According to transition-state theory on HSE06-D3(BJ)//r²SCAN+rVV10, the reaction O-H* + Ru(EtCp)2 → O-Ru(EtCp)* + EtCpH (Ru(EtCp)2 = bis(ethylcyclopentadienyl)ruthenium) at a full inhibitor layer of benzotriazole (bound by benzotriazole + OH* → C6H4N3* + H2O; 2.1 per nm²) on amorphous SiO2 with 4.1 OH per nm² (1.45 nm² cell, gas at 10 Pa) (remark: not checked against measurements; one patch of a glass that a learned potential made; the separated products may be too high; the slab has a lower form; with estimated vibrations) has a Arrhenius activation energy of desorption of the gaseous product (250 °C) of 0.99 eV and a log10 of the rate constant of desorption of the gaseous product in s⁻¹ (250 °C) of 8.2.